Within PET-OMat-S (machine-learned potential), neutral K on the Au site (KAu) in K₅AuBi₂ [R3̄m] (supercell size: 32 atoms, reference: pure elements) is found to have an E_form of 1.5 eV.